[r2SCAN] triclinic PbCu(CO3)2 (P-1, No. 2): hole mass (at 13° from b) = 2.4 m_e, hole mass (at 22° from [10−1]) = 3.5 m_e, hole mass (at 13° from [1−11]) = 10 m_e
[r2SCAN] Sr4PbO6 (R-3c): hole mass (in the ab plane) = 5.5 m_e, hole mass (along c) = 5.0 m_e
[r2SCAN+rVV10] RbBaMnS4 (P21/m): hole mass (normal to the bc plane) = 1.0 m_e, hole mass (along b) = 1.9 m_e, hole mass (along c) = 2.9 m_e
[r2SCAN+rVV10] Cs6PbS4 (P63mc): hole mass (in the ab plane) = 8.2 m_e, hole mass (along c) = 47 m_e